First-principles data

When a freestanding Hf₀.₅Zr₀.₅O₂ membrane with (111) faces and 6 cation layers, derived from the polar oIII polymorph (Pca2_1) (polar axis c, Hf and Zr in alternate planes, with 1 × (OH⁻ added on the positive face and H⁺ added on the negative face), doped with 1 Ti for Hf per 45 Å² cell, dopants in the outermost cation layer at the polarization's positive face) is calculated with LDA on r²SCAN+rVV10 geometries (remark: the same calculation in r2SCAN+rVV10 missed its lab check), the segregation energy, E(Ti at this site) − E(Ti at film center) is -0.376 eV per Ti.